First-principles data

According to MACE-MPA-0 (machine-learned potential), indium scandium oxide (InScO3) (R3m, #160) has a formation energy from the elements of -2.24 eV/atom.
According to PET-OMAD-S (machine-learned potential), SbAlNP (R3m, #160) has a formation energy from the elements of -0.24 eV/atom.
According to PBE, WVO4 (P2/m) has a formation energy from the elements of -2.14 eV/atom.
According to vdW-DF2, ordered Ge0.5Si2.5N4 (Pm, #6) (remark: doubtful: it includes the strain energy of another functional's geometry) has a formation energy from the elements of -0.92 eV/atom.
At the MS2 level, 1T-VTe2 (P-3m1) (remark: doubtful: it includes the strain energy of another functional's geometry) shows a formation energy from the elements of -0.38 eV/atom.
According to r²SCAN, the Ti-Al-Nb-Co compound TiAl2NbCo8 (R3m, #160) (remark: doubtful) has a formation energy from the elements of -0.18 eV/atom.
According to PBEsol, gold bismuth selenide (AuBiSe4) (P2/m, #10) has a formation energy from the elements of -0.13 eV/atom.
At the MACE-MPA-0 (machine-learned potential) level, AlGaBP3 (Cm, #8) (remark: doubtful: it includes the strain energy of another functional's geometry) shows a formation energy from the elements of -0.14 eV/atom.